When the initial uptake of HfCl4 after the inhibitor HCOOH (100 Pa; a layer with a one-molecule gap in each cell wherever it stays) on clean W(110) vs. a-Si3N4 bearing 4.3 NH2/nm² and 4.3 NH/nm² (precursor at 10 Pa) is calculated with transition-state theory on optB88-vdW//r2SCAN+rVV10 (no better than guessing on published processes) (remark: r2SCAN+rVV10 missed its lab check on sticking probabilities; first steps on ideal surfaces, not a film's selectivity; one patch of a glass that a learned potential made; the limits are for a further step that takes 1 s or no time; the slab has a lower form; this approach missed its lab check on selectivity; uptake on Si3N4 is rough; uptake on W(110) is rough), the lower limit of log10 of the uptake-rate ratio W(110)/Si3N4 at 250 °C is -11.4 and the upper limit of the log10 uptake-rate ratio W(110)/Si3N4 at 250 °C is 4.9.